Within PET-MAD-S 1.6 (machine-learned potential), BaMg4Ge2Si in P4/mmm is found to have a lowest ω_opt(Γ) (< 0 if imaginary) of 79.02 cm^-1.